Calculations on Nb10Ga6N (P-31m, No. 162) with r²SCAN yield a Bader partial charge averaged over Nb sites of 0.81 e, a Bader partial charge averaged over Ga sites of -1.06 e and a Bader partial charge averaged over N sites of -1.75 e. Calculations on CuNiCoF6 (C2/c, No. 15) with r²SCAN+U yield a Bader partial charge averaged over Cu sites of 1.44 e, a Bader partial charge averaged over Ni sites of 1.49 e, a Bader partial charge averaged over Co sites of 1.55 e and a Bader partial charge averaged over F sites of -0.75 e. Calculations on BaSrNi2P2 (P-3m1) with r²SCAN yield a Bader partial charge averaged over Ba sites of 1.23 e, a Bader partial charge averaged over Sr sites of 1.39 e, a Bader partial charge averaged over Ni sites of -0.20 e and a Bader partial charge averaged over P sites of -1.11 e. With r²SCAN+rVV10, we obtain for CaSO4·2H2O (C2/c) a Bader partial charge averaged over Ca sites of 1.68 e, a Bader partial charge averaged over H sites of 0.63 e, a Bader partial charge averaged over S sites of 4.09 e and a Bader partial charge averaged over O sites of -1.38 e. Calculations on C4H14N2O10Te2V2 (P2_1/c, No. 14) with r²SCAN+U+rVV10 yield a Bader partial charge averaged over N sites of -1.17 e, a Bader partial charge averaged over H sites of 0.24 e, a Bader partial charge averaged over V sites of 2.27 e, a Bader partial charge averaged over C sites of 0.15 e, a Bader partial charge averaged over O sites of -1.11 e and a Bader partial charge averaged over Te sites of 2.42 e. Calculations on Tl2PbCl8 (C2/m, No. 12) with r²SCAN+rVV10 yield a Bader partial charge averaged over Tl sites of 1.35 e, a Bader partial charge averaged over Pb sites of 1.38 e and a Bader partial charge averaged over Cl sites of -0.51 e. Calculations on KBaGaTe3 (Cmcm) with r²SCAN+rVV10 yield a Bader partial charge averaged over K sites of 0.81 e, a Bader partial charge averaged over Ba sites of 1.41 e, a Bader partial charge averaged over Ga sites of 0.61 e and a Bader partial charge averaged over Te sites of -0.94 e. Calculations on Rb3Mn2Cl9 (C2/c, No. 15) with r²SCAN+U+rVV10 yield a Bader partial charge averaged over Rb sites of 0.88 e, a Bader partial charge averaged over Mn sites of 1.59 e and a Bader partial charge averaged over Cl sites of -0.65 e.